SevenNet-l3i5 (machine-learned potential) run on Na2LiGa3S3Se3 (P31c) finished: volume per atom = 20.2 Å³/atom
r2SCAN run on rocksalt ZrS (Fm-3m) finished: mean density of states in a window of roughly ±0.2 eV centred on EF = 0.594 states/eV per atom, average band velocity magnitude at EF = 8.667 10⁵ m/s
r2SCAN run on vacancy-ordered double perovskite K2SnBr6 (Fm-3m), +1.6% biaxial strain in the (001) plane, other dimensions held finished: theoretical electronic band gap = 1.66 eV
PBE+D3(BJ) run on TiMo3S8 (P-6m2) finished: formation energy = -1.07 eV/atom
SevenNet-0 (machine-learned potential) run on Ag2BiSb (P-6m2) finished: lowest zone-centre optic mode frequency (negative when imaginary) = 27.60 1/cm
PBE run on InGa2AlO6 (Cm), +1.6% biaxial strain in the (001) plane finished: maximum distance from Al to its first-shell neighbors = 1.855 Å, strain perpendicular to the (001) plane = -1.090 %
PBE run on InGaPAs (R3m) finished: isotropic shear modulus μ (Hill approximation) = 34.76 GPa, polycrystalline Young's modulus (Hill) = 87.24 GPa, elastic stiffness c11 = 111.0 GPa, elastic stiffness c12 = 36.07 GPa, elastic stiffness c13 = 29.52 GPa
PET-OMAD-S+D3(BJ) (machine-learned potential) run on TaVSe5 (Pm) finished: volume per atom = 24.4 Å³/atom